* an isolated pair of neutral In and Pb atoms, lowest electronic state found, the interaction energy over the bare nuclei's repulsion: scalar-relativistic r2SCAN (remark: not checked against measurements) Coulomb screening function at an internuclear distance of 0.4 Å 0.0605, Coulomb screening function at an internuclear distance of 0.45 Å 0.0477, Coulomb screening function at an internuclear distance of 0.5 Å 0.0385, Coulomb screening function at an internuclear distance of 0.6 Å 0.0260, Coulomb screening function at an internuclear distance of 0.7 Å 0.0176, Coulomb screening function at an internuclear distance of 0.8 Å 0.0121
* amorphous InGaZnO₄ with 6.9×10¹⁴ OH/cm², reaction Hf(NMe2)4 → Hf(NMe2)3* + NMe2* (Hf(NMe2)4 = tetrakis(dimethylamido)hafnium), cell footprint 1.16 nm²: r2SCAN+rVV10 (remark: one patch of a glass that a learned potential made; the slab has a lower form) product-state length of the newly formed Hf–O bond 2.11 Å, product-state length of the newly formed N–Ga bond 1.90 Å
* interstitial N₂ in a-InGaZnO with In:Ga:Zn = 5:1:6, at a site beside a void where it rests at charge 0 as an N2 molecule, with N bonded to Zn at 2.42 Å, and N bonded to Zn at 2.31 Å, Fermi level at the conduction band minimum, against N2 gas: r2SCAN meta-GGA (remark: a learned potential made the glass; not checked against measurements; without dispersion; one site in one model) defect formation energy, q = 0 1.20 eV
* bare Mo(110), reaction C4H10N* → C4H9N + H* at a full inhibitor layer of butylamine (bound by BuNH2 → C4H10N* + ½ H2; 5.9 per nm²), 1.54 nm² cell: transition-state theory on optB88-vdW//r2SCAN+rVV10 (remark: r2SCAN+rVV10 missed its lab check on layers' densities and losses; a lower path may exist; the loss may only thin the layer) log10(r_net / s⁻¹) per site at 150 °C, competing reactions neglected -4.4, log10(r_net / s⁻¹) per site at 250 °C, competing reactions neglected 0.1, log10(r_net / s⁻¹) per site at 350 °C, competing reactions neglected 3.2, log10(r_net / s⁻¹) per site at 450 °C, competing reactions neglected 5.4
* SnCl⁺ + Br + 2e⁻ channel in electron ionization of gaseous SnClBr: r2SCAN-D4//ωB97X-D3(BJ) (remark: not checked against measurements) minimum energy thermochemically required for the reaction at 0 K 10.69 eV
* reaction RuH* → Ru* + H* on Ru/Si-terminated CsCl-type RuSi(110): rev-vdW-DF2 (remark: this method puts whole depositions too far uphill) energy of reaction with all species adsorbed separately 0.25 eV
* surface-bound CH₃CHC on aluminum-terminated RuAl(100): RPBE//rev-vdW-DF2 (remark: the same calculation in rev-vdW-DF2 missed its lab check) E_form using CH₄ gas and H₂ gas as references 4.32 eV
* single gas-phase pair of neutral S and Ti atoms, lowest electronic state found, relative to the separated-atom limit: scalar-relativistic r2SCAN (remark: not checked against measurements) E_int at R = 0.45 Å 1040.9 eV, E_int at R = 0.5 Å 780.2 eV, E_int at R = 0.6 Å 467.0 eV, E_int at R = 0.7 Å 298.2 eV
* diamond-cubic Ge, substitutional iodine: HSE06 hybrid DFT (remark: an unsure finite-size correction; a charge may not be stable; this method missed its lab check on levels) ZPL of the conduction-band-to-defect transition (initial charge state +2) 0.48 eV, Franck–Condon shift for electron capture at charge +2 0.06 eV, peak photon energy emitted if electron capture by the +2 charge state is radiative 0.42 eV, emission linewidth at room temperature for electron capture by the +2 charge state 0.13 eV
* single Ru adatom on a bilayer of Cu adopting the in-plane lattice of Ru(0001): transition-state theory on r2SCAN+rVV10 (remark: not checked against measurements; the adatom is metastable, as it's lower once it enters or rearranges the surface; the added element's arrangement is assumed; the prefactor is assumed, and may be tenfold off) rate constant k_hop(25 °C) per path, easiest direction 3e+08 s⁻¹, rate constant k_hop(100 °C) per path, easiest direction 2.8e+09 s⁻¹, rate constant k_hop(250 °C) per path, easiest direction 3.8e+10 s⁻¹, rate constant k_hop(400 °C) per path, easiest direction 1.7e+11 s⁻¹
* amorphous indium zinc oxide with an atomic In:Zn ratio of 1:5, In atom (neighbours O at 2.09, 2.13, 2.16, 2.18 and 2.21 Å; nearest metal Zn at 2.97 Å; 4.91 Å from the defect) at an O vacancy (charge +1; the missing O was bonded to 1 In and 4 Zn; nearest metals Zn at 2.0 Å, Zn at 2.0 Å, Zn at 2.0 Å, In at 2.5 Å and Zn at 2.7 Å): HSE06 on r2SCAN geometries (remark: a learned potential made the glass; it may ionize in a larger cell; this form is never the stable one in HSE06) integrated s spin density within the atom's PAW sphere 0.002 electrons, atomic p spin population (PAW sphere) 0.000 electrons, d-orbital spin population in the atom's PAW sphere 0.000 electrons
* wurtzite AlN with Mg on 12.5% of the cation sites and Hf on 12.5% of the cation sites, stress-free, one quasi-random Al36Mg6Hf6N48 cell, single domain: DFT (PBEsol) (remark: not checked against measurements) elastic stiffness C11 312 GPa, elastic stiffness C12 140 GPa, elastic stiffness C13 120 GPa, elastic stiffness C33 222 GPa, elastic stiffness C44 98 GPa
* CuAl₂ (#140), 0.2 at% Al above stoichiometry: RPBE + dilute-defect thermodynamics (remark: the same calculation in r2SCAN missed its lab check on diffusion in compounds; a lower path may exist) total effective activation energy Q_c for diffusion parallel to the c axis by the Cu antisite/vacancy defect pair at 300 °C, sum of formation and migration terms 2.95 eV
* beta-Si₃N₄, nitrogen antisite on the silicon site, net magnetization 0 μB (q = +1), 1 μB (q = 0): r2SCAN + one-dimensional multiphonon theory with HSE06 coupling (remark: the carrier changes its orbital on the way; such values missed their lab check badly, and real capture can be far faster) direct NMP hole capture cross section, 300 K, charge state 0 1.2e-14 cm²
* amorphous TiO₂ with 4.1×10¹⁴ OH/cm², bis(ethylcyclopentadienyl)ruthenium adsorbed on a full inhibitor layer of butanethiol (bound by BuSH + OH* → C4H9S* + H2O; 2.7 per nm²), less one molecule per cell,, A = 1.46 nm², P = 10 Pa: transition-state theory on r2SCAN+rVV10 (remark: not checked against measurements; one patch of a glass that a learned potential made; with estimated vibrations) log10(θ) at adsorption-desorption equilibrium for the intact molecule, 250 °C, reactions ignored -7.2
* reaction Ti(cyclo[CCHCHCHCH])(N(CH3)2)3* → Ti(N(CH3)2)3* + cyclo[CCHCHCHCH]* on Si-terminated TiSi(210) (axes b < c < a): harmonic transition-state theory on rev-vdW-DF2 (remark: this method missed its lab check on barriers) log10 of the forward rate constant in s⁻¹ at 200 °C 1.9, log10 of the forward rate constant in s⁻¹ at 300 °C 3.7, log10 of the forward rate constant in s⁻¹ at 400 °C 4.9, log10 of the site-normalized backward rate constant in s⁻¹ at unit coverages, 300 °C -0.4
* gaseous Ru(allyl)(CO)2, name: (allyl)dicarbonylruthenium: ωB97M-V without VV10//ωB97X-D3(BJ) permanent dipole moment (PDM) 2.14 D
* ZnMe2 adsorbed on bare NiSi(010), in the setting Pnma, whose b is the shortest axis, coverage 0.89 per nm², reacted: split into ZnCH3 (on Ni and Si) and CH3 (on Si), 1 Zn-C bond opened: r2SCAN+rVV10 (remark: not checked against measurements; the thin slab distorts; the surface is metastable, as it has a lower form; other products may be lower) adsorption energy of the reacted state relative to the gas-phase molecule (negative if exothermic) -2.68 eV
* hydroxylated m-HfO₂(-111) with 2.3 terminal and 2.3 bridging OH groups per nm², reaction O-H* + SiMe3(NC4H8) → O-SiMe3* + pyrrolidine (first ligand exchange), cell cross-section 1.31 nm² parallel to the surface: r2SCAN+rVV10 ΔZPE‡ (transition state minus adsorbed state) 0.03 eV, ZPE correction to the transition state energy, referenced to the separated reactants 0.02 eV, zero-point vibrational contribution to ΔE_ads in the pre-reaction state -0.01 eV, zero-point energy correction to the reaction energy from the separated reactants to the separated products 0.05 eV
* monoclinic ZrO₂, zirconium self-interstitial, charge +2, atom: Zr with 7 O at 2.12 to 2.48 Å and 2 Zr at 2.56 to 2.82 Å, part of the defect: HSE06 ΔSCF on r2SCAN geometries (remark: such values missed their lab check, which had only other elements) Zr 3d core-level binding energy shift from the defect-free crystal -2.11 eV
* polar orthorhombic (Pca21) Hf0.5Zr0.5O2 with Ca on 3.12% of the cation sites and compensating vacancies on 1.56% of the O sites, stress-free, one quasi-random Zr16Hf15CaO63 cell, uniform polarization reversal with oxygen crossing the cation planes, through Pbcm: HSE06 on r2SCAN+rVV10 geometries (remark: not checked against measurements) transition-state energy for polarization switching, relative to the initial polar state 179.5 meV per formula unit
* SnF4(001), top Sn atom (originally bonded to 6 F) carrying 4 acac (the surface has 4 F fewer), 1.65 nm² cell: r2SCAN+rVV10 (remark: a state is an ion pair, not a neutral adsorbed molecule; a state may be metastable; crowded by its periodic images) QTAIM charge of the Sn atom 2.69 e, sum of the Bader charges of the ligands -2.22 e, outward shift of the Sn atom 4.34 Å, remaining surface coordination of the Sn atom, ligands excluded 0.0
* hydroxylated α-Al₂O₃(0001) with a bridging OH density of 15.3 nm⁻², band of the O-H stretch of hydrogen-bonded OH bonded to two Al (the higher in wavenumber of 2 such; one mode per cell) at the reacting site after the step O-H* + Hf(MeCp)2Me(OMe) → O-Hf(MeCp)2(OMe)* + CH4, cell covering 1.4 square nanometres: rev-vdW-DF2 (remark: such values missed their lab check in r2SCAN+rVV10; the product may have lower forms) harmonic vibrational frequency 3555 cm^-1
* amorphous indium gallium oxide with an atomic In:Ga ratio of 3:1, O atom (bonded to 4 In at 2.07 to 2.60 Å), pristine, quenched model 1: r2SCAN with semicore states (remark: such values missed their lab check; a learned potential made the glass) ¹⁷O QCC (C_Q) 3.98 MHz